Simulation summary

Calculations on Pd2PtCoSi4 (space group #6) with DFT-PBE yield a density of states within about 0.2 eV of the Fermi level of 0.242 states/eV per atom.
Calculations on TiGeSi (space group Fdd2) (+1.6% biaxial strain in the (001) plane) with PW91 yield a density of states within about 0.2 eV of the Fermi level of 0.377 states/eV per atom.